Computed values

Crystal & Functional & Magnetization M [Bohr magnetons per atom] & lab value \\
\hline
fluorite-type chromium(IV) oxide & PW91 & 0.67 & CrO2 (P42/mnm): saturation moment per atom 0.67 μB (approximate) \\